compound & symmetry & method & result \\
\hline
Ge2AsTe3 & Immm & r²SCAN+rVV10 & volume 25.6 A^3/atom \\
BaV6O11 & Cmcm & r²SCAN+U & largest atomic magnetic moment 1.45 μ_B; J$_s$ 0.59 T; lowest energy among non-FM spin configurations, referenced to FM 4 meV per magnetic atom \\